Simulation summary

AlGa3Y3Ge2 (#189) | r²SCAN | nearest neighbours (Ga–Al): 2.71 Å | nearest neighbours (Ga–Ge): 2.75 Å | nearest neighbours (Y–Al): 2.90 Å
C3H9AlO9 (R-3) | r²SCAN+rVV10 | calculated least direct gap: 5.73 eV
Ni6MoNb (#25) | r²SCAN | elastic constant (C44): 95.9 GPa | elastic constant (C55): 71.6 GPa | elastic constant (C66): 60.7 GPa
Y6GeAs2Se3 (#12) | r²SCAN | colour CIELAB (L*): 59 | colour CIELAB (a*): 1 | colour CIELAB (b*): -3 | colour CIELAB (C*): 3
Nb2TiSe4S2 (#160) | r²SCAN+rVV10 | nearest neighbours (Ti–S): 2.47 Å | nearest neighbours (Nb–Se): 2.60 Å
CuNa2RbS2 (#139) | r²SCAN+rVV10 | quadrupole coupling size (Na): 0.946 MHz | highest NQR line (Na): 0.473 MHz | field gradient Vzz (Cu): -12.3 ×10²¹ V/m² | field gradient's asymmetry (Cu): 0.00 | quadrupole coupling size (Cu): 65.2 MHz | highest NQR line (Cu): 32.6 MHz
VMn5O8 (#12) | HSE | calculated least direct gap: 2.59 eV
Au5Pd5Sc2 (#12) | r²SCAN | nearest neighbours (Sc–Pd): 2.78 Å | nearest neighbours (Pd–Au): 2.83 Å | nearest neighbours (Sc–Au): 2.83 Å
Rh8Ni3 (#12) | r²SCAN | plasma frequency: 3.25 eV | rms Fermi velocity: 2.07 ×10⁵ m/s | resistivity times mean free path: 10.6 ×10⁻¹⁶ Ω m² | lowest plasma frequency: 3.14 eV | highest plasma frequency: 3.33 eV | resistivity times mean free path along best axis: 10.2 ×10⁻¹⁶ Ω m²
Zn5Nd (#191) | r²SCAN | mean Bader charge (Nd): 1.43 e | mean Bader charge (Zn): -0.29 e
C14H28N2O4 (#2) | r²SCAN+rVV10 shifted to the HSE06 gap | onset of direct absorption at 1 per μm: 4.02 eV | calculated onset above band gap: 0.01 eV | onset of direct absorption at 10 per μm: 4.02 eV | direct absorption at 589 nm: 0.00 per μm | efficiency of an ideal solar cell 0.5 μm thick by direct absorption: 0.0 %
Ag6SnBi (P-6m2) | r²SCAN | states at Fermi level with spin-orbit coupling: 0.28 per eV per atom
Ga9HfSc2 (#123) | r²SCAN | states at the Fermi level per eV per atom of its element (Sc 3d): 0.45 | states at the Fermi level per eV per atom of its element (Hf 5d): 0.50 | states at the Fermi level per eV per atom of its element (Ga 4s): 0.10 | states at the Fermi level per eV per atom of its element (Ga 4p): 0.20
Bi2Sr6AsN (#14) | r²SCAN+rVV10 | mean electron mass: 0.13 electron masses
Al3W2Hf4C3 (#15) | r²SCAN | electrons per atom (filled shells, Hf 5d): 3.0 | band centre from the Fermi level (filled shells, Hf 5d): -3.27 eV | electrons per atom (filled shells, W 5d): 4.8 | band centre from the Fermi level (filled shells, W 5d): -3.39 eV | electrons per atom (filled shells, Al 3p): 2.2 | band centre from the Fermi level (filled shells, Al 3p): -3.19 eV
PdS2Cl6 (#2) | r²SCAN+rVV10 | mean Bader charge (Pd): 0.58 e | mean Bader charge (S): 0.53 e | mean Bader charge (Cl): -0.27 e